crystal & space group & method & electronic density of states near the Fermi level (within about 0.4 eV) [states/eV per atom] & maximum phonon frequency at Γ (simulation cell) [cm^-1] \\
\hline
Mo$_2$RhCo & P4/mmm, tetragonal & DFT (PBEsol) & 0.788 & 246.7 \\